Computed values

Compound	Space group	Functional	Wavenumber of the lowest-lying optical phonon at the Brillouin zone centre (negative if imaginary) [cm⁻¹]
BiSAt	P2$_1$/m	BEEF-vdW	34.02